Computed values

According to GGA-PBEsol, cubic MgCdAl4O8 (F-43m) (remark: doubtful) has an orientationally averaged effective hole mass (harmonic average) of 1.070 m0.